Computed values

## coincidence interface of Rh(111) with Ti-terminated TiN(111), matched at 16:13 surface cells, rotated by 13.9°, TiN strained by -0.4% and -0.4%
PBEsol results
remark: the same calculation in r2SCAN missed its lab check; an idealized interface; its electronic or magnetic state is unsure
work of adhesion, W_ad: 5.68 J m-2

## coincidence interface of Mo(110) with TiN(001), matched at 12:10 surface cells, rotated by 26.2°, TiN strained by -1.9% and -4.1%
r2SCAN results
remark: this method missed its lab check; an idealized interface; the partner is strained, as a thick film wouldn't be
work of adhesion, W_ad: 2.20 J m-2
work of separation for a clean split at the interface, with no atoms transferred between the faces: 2.97 J m-2

## fcc Ir(111) / one sheet of h-BN / fcc Ir(111) junction, listed from the bottom up, matched at 13:16:13 surface cells, strained by up to 1.2%, each crystal's close-packed rows turned from the last one's by 14° then 14°, the two leads twinned, taking the sheet's zigzag rows
vdW-DF-cx results
remark: the same calculation in r2SCAN missed its lab check; an idealized interface
work of adhesion (between the h-BN and the upper Ir): 0.57 J/m²

## fcc Cu(001) / Al-terminated L12 Al3Sc(001) junction, listed from the bottom up, matched at 13:5 surface cells, strained by up to 0.1%, each crystal's close-packed rows turned from the last one's by 15°
RPBE results
remark: the same calculation in r2SCAN missed its lab check; an idealized interface
work of adhesion between lower Cu and upper Al3Sc: 2.19 J m-2

## bcc Mo(110) / Ta-terminated CuAl2-type Ta2Si(110) junction, listed from the bottom up, matched at 10:3 surface cells, strained by up to 2%, each crystal's close-packed rows turned from the last one's by 1°
PBEsol results
remark: the same calculation in r2SCAN missed its lab check; an idealized interface
work of adhesion between lower Mo and upper Ta2Si: 4.33 J m-2

## W/TiN/W sandwich with bcc (110) metal and a 11-plane, N-terminated B1 TiN(111) interlayer, listed from the bottom up, matched at 10:9:10 surface cells, strained by up to 1.3%, close-packed rows parallel
RPBE results
remark: the same calculation in r2SCAN missed its lab check; an idealized interface
interfacial adhesion energy of the top W on TiN: 3.70 J m-2

## the hcp Ru(0001) / 4 atomic planes of Mo2N (fcc metal with ordered N in half of its octahedral holes)(001) / hcp Ru(0001) junction, listed from the bottom up, matched at 17:6:17 surface cells, strained by up to 2.3%, each crystal's close-packed rows turned from the last one's by 4° then 4°
PBEsol results
remark: the same calculation in r2SCAN missed its lab check; an idealized interface
interfacial adhesion energy of the top Ru on Mo2N: 3.73 J m-2

## Ru(hcp)(0001) / TiN(NaCl-type)(111), 15 atomic planes, N-terminated / Ru(hcp)(0001), listed from the bottom up, matched at 9:7:9 surface cells, strained by up to 1.6%, each crystal's close-packed rows turned from the last one's by 19° then 19°
r2SCAN results
remark: this method missed its lab check; an idealized interface
interfacial adhesion energy of the top Ru on TiN: 2.58 J m-2